Computed values

| crystal | symmetry | system | experiment | functional | remark | result |
|---|---|---|---|---|---|---|
| CsRbLi$_3$I$_5$ | Cm | - | - | evGW0@r2SCAN | - | theoretical minimum direct band gap 6.168 eV |
| TiSn3S3Se5 | P3m1 | +1.6% uniaxial strain along [1-100] | - | r2SCAN+D3(BJ) | - | theoretical minimum direct band gap 0.588 eV |
| SeO$_2$ | P2$_1$2$_1$2$_1$ | - | - | AM05 | - | theoretical minimum direct band gap 3.436 eV |
| 3R-MoSe$_2$ | R3m | +2.4% (0001) biaxial strain | unstrained MoSe2 (P63/mmc): smallest direct gap = 1.55 eV (single crystal, 300 K, A exciton transition energy, exciton binding not added, piezoreflectance) | HSE06+D3(BJ) | - | theoretical minimum direct band gap 1.638 eV |
| zincblende BeTe | - | +1.5% uniaxial deformation along [001], cell otherwise fixed | unstrained BeTe (F-43m): smallest direct gap = 4.2 eV | TM | - | theoretical minimum direct band gap 3.707 eV |
| TlK$_4$CuO$_2$S | P4/mmm | - | - | evGW0@r2SCAN | - | theoretical minimum direct band gap 2.473 eV |
| Cs3FCl2 | P-3m1 | - | - | DD-r2SCANH | - | theoretical minimum direct band gap 8.421 eV |
| HfAuGa | F$\bar{4}$3m | - | - | LDA | - | theoretical minimum direct band gap 0.852 eV |
| KNaAg$_2$Te$_2$ | P$\bar{3}$m1 | - | - | PBEsol | - | theoretical minimum direct band gap 0.430 eV |
| tetragonal zircon BiVO4 | I41/amd | +0.8% biaxial strain in the (001) plane | - | HISS | - | theoretical minimum direct band gap 4.328 eV |
| In4AlGaP4Sb2 | P1 | - | - | M06-SX | - | theoretical minimum direct band gap 0.887 eV |
| CaHN | I4mm | - | - | r2SCAN+D3(BJ) | - | theoretical minimum direct band gap 2.823 eV |
| PtNi$_3$O$_6$ | R3 | +3% (0001) biaxial strain | - | PBEsol | doubtful: the gap is so narrow that the bands may be crossed or inverted | theoretical minimum direct band gap 0.318 eV |
| Ge$_3$Si$_6$C | Cm | - | - | HSE06 | - | theoretical minimum direct band gap 0.955 eV; hole conductivity effective mass (directional harmonic mean) 0.207 m_e |
| W$_3$MoSe$_2$Te$_6$ | P3m1 | uniaxial strain ∥ [1$\bar{1}$00]: -1.2% | - | r2SCAN+rVV10 | - | theoretical minimum direct band gap 0.422 eV |
| α-Mg$_2$C$_3$ | - | shear strain of +6.75% between the [001] and [010] directions | - | HLE17 | - | theoretical minimum direct band gap 3.111 eV |
| BaYCuS$_3$ | Cmcm | shear strain of +2.25% between the [001] and [010] directions | - | HSE06 | - | theoretical minimum direct band gap 2.402 eV; E$_{strained}$ − E$_{unstrained}$ 0.344 meV/atom; shearing stress (τ) 0.219 GPa |
| Cu$_2$TlGaS$_4$ | I$\bar{4}$ | - | - | MS0 | doubtful: the gap is so narrow that the bands may be crossed or inverted | theoretical minimum direct band gap 0.079 eV |
| InGa$_3$P$_4$ | Pm | at 1.5 gigapascals | - | HSE06 | - | theoretical minimum direct band gap 1.895 eV |
| CuAgZnSiSTe$_3$ | P1 | -1.6% (001) biaxial strain | - | r2SCAN | - | theoretical minimum direct band gap 0.643 eV |
| In$_2$TeS$_4$ | C2/m | -1.5% (001) biaxial strain | - | RS-DDH | - | theoretical minimum direct band gap 2.156 eV |
| ScYN2 | Pmmn | - | - | r2SCAN | - | theoretical minimum direct band gap 0.452 eV |
| Cs$_3$Au$_2$Cl | Immm | - | - | HSE06 | - | theoretical minimum direct band gap 3.173 eV |
| stannite Cu2ZnGeS4 | - | +2.4% uniaxial strain along [001] | unstrained Cu2ZnGeS4 (stannite, I-42m): band gap = 2.25 eV (300 K, direct) | HISS | - | theoretical minimum direct band gap 2.382 eV; E$_{strained}$ − E$_{unstrained}$ 2.213 meV/atom; axial stress under uniaxial loading (tensile positive) 1.615 GPa |